Crystal, System, Functional, Remark, Ti 2p3/2 CLS relative to the substrate component [eV]
"TiO2(101) (anatase, clean surface)", "surface Ti atom (bonded to 5 O, and to Br of the adsorbate; 0.8 Å below the adsorbate-free surface's top heavy atom) beside intact adsorbed HBr, at a coverage of 0.86/nm²", PBEsol ΔSCF on r2SCAN+rVV10 geometries, "its lab check passed, but had no case like this; at best metastable, as a reacted form is lower; less sure for a transition metal in a compound", -0.07